Computed values

## reactant complex of the gas-phase protolysis SiCl(CH3)2(N(CH3)2) + HCl → SiCl2(CH3)(N(CH3)2) + CH4, singlet
ωB97X-D3(BJ) results
Si-C distance (bond that the reaction breaks): 1.85 Å
Si-C Mayer bond order (bond that the reaction breaks): 1.19
H-Cl distance (bond that the reaction breaks): 1.39 Å
H-Cl Mayer bond order (bond that the reaction breaks): 0.80
Si-Cl distance (bond that the reaction forms): 3.73 Å
Si-Cl Mayer bond order (bond that the reaction forms): 0.04